Ga$_3$AlP$_4$ (gallium aluminum phosphide) [No. 25], -2% uniaxial strain along [001] by HSE06@PBE -> calculated energy band gap 2.07 eV
NbMoSn$_2$S$_8$ (niobium molybdenum tin sulfide) [No. 25] by optB88-vdW -> calculated energy band gap 0.00 eV
SnGeC4 [P3m1] by HSE03 -> calculated energy band gap 0.54 eV
cubic SrTiO$_3$ [No. 221] by GW (G0W0 from PBE) -> calculated energy band gap 3.19 eV [expt.: band gap = 3.2 eV (cubic perovskite)]
EuMg$_2$Sb$_2$ (europium magnesium antimonide) [No. 164], on the lattice of CaMg2Sb2 by WC -> calculated energy band gap 0.00 eV
Ga$_3$AlAs$_4$ (gallium aluminum arsenide) [No. 8] by HSE06@PBE -> calculated energy band gap 1.54 eV [expt.: Ga0.75Al0.25As (alloy, F-43m): band gap = 1.81 eV (film, 300 K, direct, reflectivity)]
RbH [Fm-3m], on the lattice of KH by HSE06@PBE -> calculated energy band gap 3.68 eV
GeSiN$_2$O [No. 4], +1.5% biaxial strain in the (100) plane, other dimensions held by HSE06@PBE -> calculated energy band gap 4.87 eV